zinc-blende InAs (F-43m), Cd on In's site, charge -1, no free-carrier scattering, 1e20 defects/cm³ / r2SCAN + T-matrix and Boltzmann transport (remark: this method missed its lab check on dopants that give free carriers; the defect's scattering is probably a little low; the host's gap nearly or wholly closes in this functional) / mode-averaged phonon-defect scattering rate at 0.5 THz with only the interatomic force constants (IFCs) perturbed 0.018 ns⁻¹ / mode-averaged phonon-defect scattering rate at 1 THz with only the interatomic force constants (IFCs) perturbed 0.86 ns⁻¹ / mode-averaged phonon-defect scattering rate at 1.5 THz with only the interatomic force constants (IFCs) perturbed 26 ns⁻¹ / mode-averaged phonon-defect scattering rate at 2 THz with only the interatomic force constants (IFCs) perturbed 19 ns⁻¹
α-Ga2O3 (R-3c), Fe on Ga's site, charge +2, 3 unpaired electrons, no free-carrier scattering, 1e20 defects/cm³ / r2SCAN + T-matrix and Boltzmann transport (remark: this method missed its lab check on dopants that give free carriers; the defect's scattering is probably a little low; leaves out scattering by the defect's spin or reorientation) / mode-averaged phonon-defect scattering rate at 1.5 THz with only the interatomic force constants (IFCs) perturbed 1.5 ns⁻¹ / mode-averaged phonon-defect scattering rate at 2 THz with only the interatomic force constants (IFCs) perturbed 5.9 ns⁻¹ / mode-averaged phonon-defect scattering rate at 3 THz with only the interatomic force constants (IFCs) perturbed 71 ns⁻¹ / mode-averaged phonon-defect scattering rate at 4 THz with only the interatomic force constants (IFCs) perturbed 74 ns⁻¹ / mode-averaged phonon-defect scattering rate at 6 THz with only the interatomic force constants (IFCs) perturbed 78 ns⁻¹ / mode-averaged phonon-defect scattering rate at 8 THz with only the interatomic force constants (IFCs) perturbed 110 ns⁻¹
MgO (Fm-3m), Bi on Mg's site, charge +3, no free-carrier scattering, 1e20 defects/cm³ / r2SCAN + T-matrix and Boltzmann transport (remark: this method missed its lab check on dopants that give free carriers; the defect's scattering is probably a little low) / mode-averaged phonon-defect scattering rate at 2 THz with only the interatomic force constants (IFCs) perturbed 0.29 ns⁻¹ / mode-averaged phonon-defect scattering rate at 3 THz with only the interatomic force constants (IFCs) perturbed 1.5 ns⁻¹ / mode-averaged phonon-defect scattering rate at 4 THz with only the interatomic force constants (IFCs) perturbed 3.9 ns⁻¹ / mode-averaged phonon-defect scattering rate at 6 THz with only the interatomic force constants (IFCs) perturbed 21 ns⁻¹ / mode-averaged phonon-defect scattering rate at 8 THz with only the interatomic force constants (IFCs) perturbed 140 ns⁻¹ / mode-averaged phonon-defect scattering rate at 12 THz with only the interatomic force constants (IFCs) perturbed 240 ns⁻¹
ZnO, Sb<sub>Zn</sub> defect, net charge +2, 1 unpaired e⁻, 1E20 defects/cc, free-carrier scattering omitted / HSE06 (partly with r2SCAN force constants) + T-matrix and Boltzmann transport (remark: the same calculation in r2SCAN missed its lab check on dopants that give free carriers; the defect's scattering is probably a little low; leaves out scattering by the defect's spin or reorientation) / mode-averaged phonon-defect scattering rate at 1.5 THz with only the interatomic force constants (IFCs) perturbed 220 ns⁻¹ / mode-averaged phonon-defect scattering rate at 2 THz with only the interatomic force constants (IFCs) perturbed 180 ns⁻¹ / mode-averaged phonon-defect scattering rate at 3 THz with only the interatomic force constants (IFCs) perturbed 69 ns⁻¹ / mode-averaged phonon-defect scattering rate at 4 THz with only the interatomic force constants (IFCs) perturbed 69 ns⁻¹
c-In<sub>2</sub>O<sub>3</sub>, Li<sub>In</sub> defect, C2-symmetry In site, charge +1, N↑ − N↓ = 1, free carriers not scattering phonons, 1e20 cm⁻³ defects / r2SCAN + T-matrix and Boltzmann transport (remark: this method missed its lab check on dopants that give free carriers; the defect's scattering is probably a little low; leaves out scattering by the defect's spin or reorientation; rough, as an atom is too loosely held to be harmonic) / mode-averaged phonon-defect scattering rate at 0.5 THz with only the interatomic force constants (IFCs) perturbed 0.22 ns⁻¹ / mode-averaged phonon-defect scattering rate at 1 THz with only the interatomic force constants (IFCs) perturbed 4.4 ns⁻¹ / mode-averaged phonon-defect scattering rate at 1.5 THz with only the interatomic force constants (IFCs) perturbed 89 ns⁻¹ / mode-averaged phonon-defect scattering rate at 2 THz with only the interatomic force constants (IFCs) perturbed 100 ns⁻¹ / mode-averaged phonon-defect scattering rate at 3 THz with only the interatomic force constants (IFCs) perturbed 120 ns⁻¹ / mode-averaged phonon-defect scattering rate at 4 THz with only the interatomic force constants (IFCs) perturbed 120 ns⁻¹